According to PBE+D3, CdCl2-type NiCl2 (space group R-3m) (remark: D3 may have made this false; of the electrons alone, at long wavelengths) has a refractive index of 2.29 and a birefringence of 0.430.